Simulation summary

* dissociative electron attachment to gas-phase YH₂(NH₂) producing YH₂⁻ and NH₂: r²SCAN-D4//ωB97X-D3(BJ) (remark: not checked against measurements) thermochemical threshold energy at 0 K 3.30 eV
* gas-phase dissociative electron attachment e⁻ + HfH(vinyl)3 → Hf(vinyl)3 + H⁻: PBE0-D3(BJ)//ωB97X-D3(BJ) (remark: not checked against measurements) thermochemical threshold energy at 0 K 2.64 eV
* gas-phase dissociative electron attachment e⁻ + GaMe(iBu) → Ga(iBu) + CH3⁻: r²SCAN-D4//ωB97X-D3(BJ) (remark: not checked against measurements) thermochemical threshold energy at 0 K 1.64 eV
* gas-phase dissociative ionization e⁻ + GaMe2(OCH2CF3) → GaMe2⁺ + OCH2CF3 + 2 e⁻: ωB97M-V//ωB97X-D3(BJ) (remark: not checked against measurements) thermochemical threshold energy at 0 K 10.17 eV
* the gas-phase dissociative ionization e⁻ + Sn(NMe2)4 → Sn(NMe2)3⁺ + NMe2 + 2 e⁻: ωB97M-V//ωB97X-D3(BJ) (remark: not checked against measurements) thermochemical threshold energy at 0 K 8.70 eV
* the gas-phase dissociative ionization e⁻ + SiHF2I → SiHFI + F⁺ + 2 e⁻: ωB97M-V//ωB97X-D3(BJ) (remark: not checked against measurements) thermochemical threshold energy at 0 K 24.11 eV
* gas-phase ion-pair dissociation e⁻ + RuO₂ → RuO⁺ + O⁻ + e⁻: ωB97M-V//ωB97X-D3(BJ) (remark: not checked against measurements; unsure, as CCSD(T) disagrees; a ground state's spin is unsure) thermochemical threshold energy at 0 K 12.09 eV
* BBr₂⁻ + Br dissociation channel of electron attachment to an isolated BBr₃ molecule: r²SCAN-D4//ωB97X-D3(BJ) (remark: not checked against measurements) thermochemical threshold energy at 0 K 2.74 eV